| compound | space group | system | theory | result |
|---|---|---|---|---|
| auricupride (AuCu<sub>3</sub>) | - | point defect Be<sub>Cu</sub>, 1 in 24 | r²SCAN | substitution energy E<sub>sub</sub> 0.10 eV |
| KNa<sub>2</sub>YCl<sub>6</sub> | R3, rhombohedral | - | HSE | cell length a 7.164 Å; c lattice constant 19.50 Å |
| CaYPt4Sn2 | P-6m2 | - | rev-vdW-DF2 | calculated E<sub>g</sub> 0.00 eV |
| ZnIn<sub>2</sub>Se<sub>4</sub> | P-42m, tetragonal | - | v2-sregTM | direction-averaged hole mass m<sub>h</sub> (harmonic mean) 0.332 m0 |